Computed values

## YbIrGa (Pnma), (210) surface
DFT-r2SCAN results
remark: on (210), nearest to Ir
energy of dissociatively adsorbed CH4 with adjacent fragments, using the r²SCAN functional: -0.10 eV

## monoclinic Sc2Nb2N5H (C2, No. 5), (30-1) slab
RPBE results
RPBE-calculated nitrogen adsorption energy ΔE_N*: 0.46 eV

## orthorhombic Ti2Co3Ni3 (Pmmm, No. 47), (010) slab
DFT-r2SCAN results
surface formation energy: 2.66 J/m^2

## MnAuHg (Amm2)
DFT-r2SCAN results
magnetization M: 0.01 μB per atom